[r2SCAN] AlSc₃N₄ (P-43m, #215): orientationally averaged effective hole mass (harmonic average) = 1.961 m_0
[PBE] Zn₂SSe (P-4m2, #115): orientationally averaged effective hole mass (harmonic average) = 0.287 m_0
[PBEsol] CaPbZrTiO6 (P4mm): orientationally averaged effective hole mass (harmonic average) = 0.807 m_0
[WC] PbTiSr₂O₆ (Fm-3m, #225): orientationally averaged effective hole mass (harmonic average) = 1.189 m_0, Voigt–Reuss–Hill shear modulus = 70.52 GPa, VRH Young's modulus = 183.4 GPa, elastic stiffness constant C11 = 296.4 GPa, elastic stiffness constant C12 = 81.18 GPa
[LDA] TiK₂Cl₆ (P2₁/c, #14) (remark: doubtful): orientationally averaged effective hole mass (harmonic average) = 0.898 m_0
[GLLB-SC] Sb₂STe₂, 2D sheet, strained +2.4% along both in-plane axes (remark: doubtful): orientationally averaged effective hole mass (harmonic average) = 1.079 m_0
[PBE+D3(BJ)] ZrHfS₃Se (P3m1, #156), ε_[0001] = +1%, uniaxial: orientationally averaged effective hole mass (harmonic average) = 0.292 m_0, strain energy Es = 0.228 meV per atom, axial stress under uniaxial loading (tensile positive) = 0.412 GPa
[LDA] Mg₆SeSTe₄ (P3, #143): orientationally averaged effective hole mass (harmonic average) = 0.472 m_0
[rev-vdW-DF2] Sn₃GeO₄ (Cm, #8): orientationally averaged effective hole mass (harmonic average) = 1.002 m_0
[PBE] AlGaCu₂Te₄ (I-4, #82), +2.4% strain along [100], no Poisson relaxation: orientationally averaged effective hole mass (harmonic average) = 0.135 m_0, strain energy Es = 3.366 meV per atom, axial stress under uniaxial loading (tensile positive) = 1.618 GPa
[LDA] Ga₂S₂Te (I4₁md, #109), +3.6% biaxial strain parallel to (001), zero out-of-plane strain (remark: doubtful): orientationally averaged effective hole mass (harmonic average) = 1.824 m_0
[PBE] Ge₃N₄ (I-43d, #220) (remark: doubtful): orientationally averaged effective hole mass (harmonic average) = 1.574 m_0